Calculated properties

Calculations on vacancy-mediated Ag diffusion in Ni2Al3 (space group P-3m1, #164) (on Ni's site, paired with a vacancy of Ni) with RPBE on r2SCAN geometries (remark: not checked against measurements) yield a solute–vacancy binding enthalpy at 0 K (positive when the pair is bound) of 0.12 eV.
With r2SCAN meta-GGA, we obtain for N diffusion along the coincidence interface of W(001) with TiN(001) (matched at 8:9 surface cells, rotated by 45°, TiN strained by -0.2% and -0.2%) (remark: this method missed its lab check; an idealized interface) an E(N_i) − E(most stable N state there) of 0.00 eV.
Calculations on a Hf atom (in C2H7Cl2HfN2; bonded to 2 N and 2 Cl, and to 2 O of the surface) of the adsorbed product of the step O-HfCl3* + Me2NNH2 → O-HfCl2(NHNMe2)* + HCl (earlier: HfCl4 binds at O-H and loses Cl as HCl) on α-cristobalite SiO2(101) surface with 4.9 single silanol groups per nm² (coverage 0.61 per nm²) with r2SCAN on r2SCAN+rVV10 geometries (remark: the product may have lower forms) yield a Bader charge on Hf in the ground state of 2.45 e, a Bader atomic charge q(Hf) in the core-hole final state, hole charge counted of 2.51 e and a core-hole-induced increase in the adsorbate's Bader electron count (overestimates CT) of 0.26.
With HSE06 hybrid DFT, we obtain for Mo on the Al site (Mo_{Al}) in alpha-Al2O3 (net spin 2 μB at charge -1 and 1 μB at charge -2) (remark: such energies were too low in their lab check) a Franck-Condon photoionization energy for electron release from charge -2 of 1.52 eV and a vertical emission energy for radiative capture of a hole by the defect in charge state -2 of 6.60 eV.
With r2SCAN on HSE06 geometries, we obtain for a Ti–C defect pair (Ti_{Ga}–C_{O}) in beta-Ga2O3 (space group C2/m, #12) (charge 0, spin 1/2, on the Ga site with 6 O at a mean 2.00 Å and the O site with 3 Ga at a mean 1.87 Å, about Cs symmetry, nucleus: Ti with 1 C at 1.91 Å and 5 O at 1.92 to 2.15 Å, part of the defect, 1.91 Å from the atom with the most spin) (remark: this charge is never the stable one) a Voronoi spin population of the atom of 0.115 electrons.
Calculations on an O atom (bonded to 1 In and 3 Ga; 3.46 Å from the defect) at an O vacancy (charge +2; the missing O was bonded to 1 In, 2 Ga and 1 Zn; nearest metals Zn at 2.2 Å, Ga at 2.3 Å, Ga at 2.3 Å, In at 2.5 Å and Ga at 3.3 Å) in amorphous indium gallium zinc oxide with an atomic ratio of In:Ga:Zn = 2:3:1 with HSE06 on r2SCAN geometries (remark: such values missed their lab check; a learned potential made the glass; includes a lasting rearrangement of the glass) yield a ¹⁷O QCC (C_Q) of 3.59 MHz.
Calculations on gaseous Pd(MeCp)(allyl)⁻ (doublet, rearranged, anion of: (allyl)(methylcyclopentadienyl)palladium) with ωB97X-D3(BJ) yield a minimum Pd-C distance of 2.104 angstrom.
Calculations on Fe on the Zr site (Fe_{Zr}) in baddeleyite (ZrO2) (net spin 5 μB at charge -1 and 4 μB at charge -2) with r2SCAN meta-GGA (remark: such values missed their lab check) yield a reorganisation energy λ for q = -1, starting at the q = -2 equilibrium geometry of 0.80 eV, a Huang-Rhys parameter for charge state -1, from the relaxed geometry of charge state -2 of 14, a ħΩ (charge -1, -1/-2 configuration coordinate) of 50 meV, a reorganisation energy λ for q = -2, starting at the q = -1 equilibrium geometry of 0.76 eV, a Huang-Rhys parameter for charge state -2, from the relaxed geometry of charge state -1 of 13 and a ħΩ (charge -2, -1/-2 configuration coordinate) of 48 meV.
With CCSD(T)//ωB97X-D3(BJ), we obtain for gas-phase H2S activation by PtCl2(CO)2 through oxidative addition to yield PtH(SH)Cl2(CO)2 (remark: the same calculation in ωB97M-V missed its lab check on transition metals' reaction enthalpies) a ΔH of reaction at 298 K of 95.4 kJ/mol.
Calculations on a N–La defect pair (N_{O}–La_{Hf}) in monoclinic HfO2 (charge -1, spin 1/2, on the O site with 4 Hf at a mean 2.20 Å, about C1 symmetry, nucleus: Hf with 6 O at 2.04 to 2.32 Å and 1 N at 2.17 Å, 2.17 Å from the atom with the most spin) with PBEsol on HSE06 geometries (remark: this charge is never the stable one) yield a Voronoi spin population of the atom of -0.002 electrons.
With r2SCAN + defect scattering theory, we obtain for a vacancy–N defect pair (Va_{Li}–N_{i}) in Al3Li (space group Pm-3m, #221) (remark: not checked against measurements) a specific residual resistivity (dilute limit) of 9.77 μΩ cm per at.%.
Calculations on gaseous AlH3(NH3) (name: amminetrihydridoaluminium) with binary-encounter-Bethe (BEB) theory on G0W0 levels//ωB97X-D3(BJ) (remark: not checked against measurements) yield an electron ionization (EI) cross-section peak energy of 60 eV.
With harmonic transition-state theory on r2SCAN+rVV10//rev-vdW-DF2, we obtain for the surface reaction ZrI4* + AlH3* → AlH3I* + ZrI3* on Al-terminated D0_23-ZrAl3(110) (remark: the same calculation in rev-vdW-DF2 missed its lab check on barriers) a log10 k_fwd (s⁻¹ per site, unit coverages) at 200 °C of 3.2, a log10 k_fwd (s⁻¹ per site, unit coverages) at 300 °C of 4.8, a log10 k_fwd (s⁻¹ per site, unit coverages) at 400 °C of 5.9 and a log10 of the reverse rate coefficient in s⁻¹ per surface site at 300 °C, for unit coverages of the reacting species of 8.3.
With transition-state theory on rev-vdW-DF2//r2SCAN+rVV10, we obtain for the reaction Cl* + H* → HCl(g) (recombinative desorption) at facing atoms of two dimer rows (Ge-Cl and Ge-H) on clean Ge(001)-(2×1) apart from the reaction site (2.56 nm² cell) (remark: r2SCAN+rVV10 missed its lab check on barriers; the products lie above the transition state) a log₁₀ of the first-order rate constant for barrier crossing at 300 °C, in s⁻¹ of 4.2, a log₁₀ of the first-order rate constant for barrier crossing at 400 °C, in s⁻¹ of 5.6 and a log₁₀ of the first-order rate constant for barrier crossing at 500 °C, in s⁻¹ of 6.6.
Calculations on an O–B defect pair (O_{N}–B_{Si}) in β-Si3N4 (on the N site with 3 Si neighbours at a mean 1.74 Å, net spin 1 μB at charge -1 and 0 μB at charge -2, in a metastable form at charge -1) with r2SCAN meta-GGA (remark: one charge is never the lowest (negative U); the pair isn't bound at some charges; such barriers missed their lab check, and real ones can be far lower) yield a height of the crossing point above the initial-state minimum in the configuration coordinate diagram, electron capture at q = -1 of 0.01 eV, a Marcus electron-capture barrier, q = -1 of 0.01 eV and an Eb (Marcus), hole capture, q = -2 of 0.52 eV.
Calculations on BAs (space group F-43m) (in shear on (001) along [100], other stresses relaxed) with r2SCAN meta-GGA yield a τ_true(γ = 21%) of 28.1 GPa, a τ_true(γ = 24.5%) of 31.4 GPa, a τ_true(γ = 28%) of 34.1 GPa, a τ_true(γ = 31.5%) of 36.4 GPa, a τ_true(γ = 35%) of 37.8 GPa and a τ_true(γ = 37.2%) of 38.0 GPa.
Calculations on CH3CH2I* → CH3CHI* + H* on Ru(0001) precovered with 4.9 C2H5/nm² (1.02 nm² cell) with harmonic transition-state theory on RPBE//rev-vdW-DF2 (remark: the layer has a lower arrangement that the search missed; the barrier may be too high, as the path starts above the reactants' lowest state; the layer rearranges into a higher form than its reference, and a lower one may exist; the search may have missed a lower arrangement of the layer; may be too fast, as any rise to the separated fragments isn't counted; a reactant or product has no intact minimum) yield a log10 of the reactive sticking probability at 300 °C, assuming no blocking by the layer of -25.1.
Calculations on a C atom (in C6H18N3Zr; bonded to 3 H and N; one of 6 alike) of the adsorbed product of the step Si-H* + Zr(NMe2)4 → Si-Zr(NMe2)3* + HNMe2 on H/Si(100)-(2×1) (1 ML, one H per dimer atom) (coverage 0.85 per nm²) with PBEsol ΔSCF on r2SCAN+rVV10 geometries (remark: not checked against measurements; the product may have lower forms) yield a C 1s core-level binding-energy shift relative to C bonded to 3 H and N in gaseous Zr(NMe2)4, averaged over 8 such atoms of 0.06 eV.
Calculations on an ordered monolayer of the amine C6H7N (R-NH2 → RNH2*, R = phenyl) on bare W(110) surface (3.54 molecules per nm², 1 per cell) with BEEF-vdW on rev-vdW-DF2 geometries (remark: not checked against measurements; a ring has leant over, and binds through its carbons) yield a grafting energy per molecule from the vapour onto the ungrafted surface (favourable when negative) of -0.63 eV.
With r2SCAN ΔSCF, we obtain for a Si–S defect pair (Si_{C}–S_{C}) in 4H-SiC (4H polytype, charge 0, on the C site with 4 Si at 1.88 to 1.90 Å and the C site with 4 Si at 1.89 Å, atom: S with 4 Si at 2.14 to 2.46 Å, part of the defect) (remark: such values missed their lab check, which had only other elements) a S 2p core-level shift with respect to S_C in the +2 charge state of -1.42 eV, a S 2p initial-state CLS vs. S_C (q = +2) of -1.34 eV and a final-state contribution to the S 2p core-level shift relative to S on the C site in charge state +2 of -0.08 eV.
Calculations on diffusion of the pair of substitutional Ti and a vacancy on Ni sites along the Σ5 (310)[001] symmetric tilt grain boundary in CsCl-type NiAl with RPBE (remark: not checked against measurements) yield a defect formation energy at the boundary minus that of the same defect in bulk NiAl of -1.72 eV.
Calculations on an O atom (bonded to 3 In and 1 Zn; 3.39 Å from the defect) at interstitial H (charge -1; as a hydroxyl; nearest metals In at 2.5 Å, Zn at 2.5 Å, In at 2.6 Å, In at 2.7 Å and In at 3.0 Å) in amorphous In-Zn-O with In:Zn = 2:1 with r2SCAN meta-GGA (remark: not checked against measurements; a learned potential made the glass; it may ionize in a larger cell; metals trap two of the electrons, and in HSE06 such forms are almost never as stable as charge +1; without the cell's charged background, about 0.2 eV higher per unit of positive charge; with the core hole its sign may differ) yield an initial-state oxygen 1s core-electron binding energy minus its mean value in the film without defects of 0.42 eV and an initial-state O 1s core-level shift (CLS) from the same atom's binding energy in the pristine structure of -0.18 eV.
Calculations on the reaction W(CH3)6* → W(CH3)5* + CH3* on Si-terminated tetragonal WSi2(112) precovered with 7.2 H per nm² (1.24 nm² cell) with r2SCAN+rVV10//rev-vdW-DF2 (remark: the same calculation in rev-vdW-DF2 missed its lab check on clean surfaces' barriers; any barrier to entering the layer is left out) yield an Ea,app (from the gas-phase reactant) of 0.13 eV.
With scalar-relativistic r2SCAN, we obtain for a free pair of neutral rhenium and thallium atoms (lowest electronic state found) an energy difference ΔE between the second-lowest and lowest electronic configurations found at a separation of 1.1 Å of 0.54 eV, an energy difference ΔE between the second-lowest and lowest electronic configurations found at a separation of 1.2 Å of 0.19 eV, an energy difference ΔE between the second-lowest and lowest electronic configurations found at a separation of 1.3 Å of 0.14 eV, an energy difference ΔE between the second-lowest and lowest electronic configurations found at a separation of 1.4 Å of 0.03 eV, an energy difference ΔE between the second-lowest and lowest electronic configurations found at a separation of 1.5 Å of 0.41 eV and an energy difference ΔE between the second-lowest and lowest electronic configurations found at a separation of 1.6 Å of 0.01 eV.
With optB88-vdW//rev-vdW-DF2, we obtain for CH2N(CH)CH2(a) → CH2NCH2(a) + CH(a) on the platinum (111) surface (remark: the same calculation in rev-vdW-DF2 missed its lab check) a forward barrier Ea,fwd, referenced to the adsorbed reactant of 0.77 eV.
Calculations on the reaction CHCHCHCHCHCCHCH* → CHCHCCHCH* + CHCHCH* on Al/Cu-terminated η2-CuAl(001) (axes b < c < a) with harmonic transition-state theory on r2SCAN+rVV10//rev-vdW-DF2 (remark: the same calculation in rev-vdW-DF2 missed its lab check on barriers; the surface itself rearranges) yield a log10(k1/s⁻¹), forward step, T = 200 °C of 1.9, a log10(k1/s⁻¹), forward step, T = 300 °C of 3.8, a log10(k1/s⁻¹), forward step, T = 400 °C of 5.2 and a log10 of the reverse rate coefficient in s⁻¹ per surface site at 300 °C, for unit coverages of the reacting species of -0.6.
With HSE06 hybrid DFT, we obtain for a vacancy–C defect pair (Va_{N}–C_{B}) in h-BN (space group P63/mmc, #194) (at the measured lattice, charge +1, spin 1/2, about C2v symmetry, nucleus: B with 3 N at 1.42 to 1.44 Å, 4.59 Å from the atom with the most spin) a CQ(¹¹B) of 3.90 MHz, an asymmetry parameter of the electric-field-gradient (EFG) tensor of 0.12, a Voronoi spin population of the atom of 0.001 electrons and a PAW-sphere s spin population of the atom of 0.001 electrons.
With RPBE//rev-vdW-DF2, we obtain for the elementary step CH3CH(CH3)OH* → CH3CH(CH3)O* + H* on I-covered Mo(110) with 5.3 preadsorbed I atoms per nm² (1.12 nm² cell) (remark: any barrier to entering the layer is left out) an Ea,app (from the gas-phase reactant) of 1.04 eV.
With DFT (PBEsol), we obtain for Va_{Zr}-mediated Pt_{Zr} diffusion in cubic ZrN (path: the lowest for long-range travel) (remark: not checked against measurements) a ΔP_min, lowest principal value of the transition-state elastic dipole tensor less the orientational average of the ground-state one (P > 0 for expansion) of -3.0 eV, an intermediate principal value of the saddle-point elastic dipole tensor relative to the orientation-averaged ground state (positive = expansive) of 5.0 eV and a largest principal value of the saddle-point elastic dipole tensor relative to the orientationally averaged ground-state dipole tensor (positive for lattice expansion) of 15.8 eV.
With r2SCAN with semicore states, we obtain for an In atom (bonded to 6 O at 2.09 to 2.52 Å) in amorphous In-Ga-O with In:Ga = 2:1 (defect-free, quenched sample 3) (remark: such values missed their lab check, which had only other elements; a learned potential made the glass) a ¹¹⁵In NQCC (C_Q) of 380 MHz.
Calculations on an O atom (bonded to 2 In and 2 Zn; 3.39 Å from the defect) at an O vacancy (charge +2; the missing O was bonded to 2 In and 2 Zn; nearest metals In at 2.4 Å, In at 2.5 Å, Zn at 2.6 Å, Zn at 2.6 Å and Zn at 3.4 Å) in amorphous In-Zn-O with In:Zn = 1:5 with HSE06 on r2SCAN geometries (remark: such values missed their lab check; a learned potential made the glass) yield a ¹⁷O QCC (C_Q) of 4.32 MHz.
With HSE06 on r2SCAN geometries, we obtain for an O atom (bonded to 1 In and 3 Zn; 3.38 Å from the defect) at an O vacancy (charge +2; the missing O was bonded to 1 In and 2 Zn; nearest metals Zn at 2.0 Å, In at 2.1 Å, Zn at 2.4 Å, Zn at 3.4 Å and Zn at 3.4 Å) in amorphous In-Zn-O with In:Zn = 1:1 (remark: such values missed their lab check; a learned potential made the glass; includes a lasting rearrangement of the glass; the sign means little, as η is near 1) a ¹⁷O QCC (C_Q) of 1.75 MHz.